First-principles data

With r2SCAN+rVV10, we obtain for (1-ethyl-1,4-cyclohexadiene)(ethylbenzene)ruthenium adsorbed on a full inhibitor layer of pyridine (bound by pyridine → pyridine*; 2.5 per nm²), less one molecule per cell, on pristine Ru(0001) (1.57 nm² cell) a shortest distance from the molecule's C to the surface's Ru of 2.18 Å, a height of the precursor's Ru above the undisturbed layer's top heavy atom of 1.8 Å and a net Bader charge of the adsorbed molecule of -0.33 e.